Simulation summary

DFT-r2SCAN gives the rhodium sulfide Rh3S8 [R-3, rhombohedral] a bulk modulus of 108 GPa. BEEF-vdW, on RPBE's structures predicts that the ε-Hf3N2 (01-15) surface has an adsorption energy of H by BEEF-vdW of -1.27 eV.